Simulation summary

According to r²SCAN+rVV10, tetragonal C25H20Cl4O8S4Si [I-4, #82] has a m_e* of 31.00 m_0. At the r²SCAN+rVV10 level, triclinic C32H26N2 [P-1, #2] shows a m_e* of 7.40 m_0. According to r²SCAN, cubic LiCa4B3N6 [Im-3m, #229] has a m_e* of 0.44 m_0. At the r²SCAN level, orthorhombic Ca3B2N4 [Pnnm, #58] shows a m_e* of 0.46 m_0. At the r²SCAN+U level, Cu2CoCrO4 [P-3m1] shows a m_e* of 1.40 m_0. At the r²SCAN+rVV10 level, monoclinic C19H16BrP [P2_1, #4] shows a m_e* of 2.00 m_0. According to r²SCAN, monoclinic MgGeSiO5 [C2/c, #15] has a m_e* of 0.40 m_0. At the r²SCAN+U level, monoclinic LaBiZnFeO6 [Pc, #7] shows a m_e* of 2.50 m_0.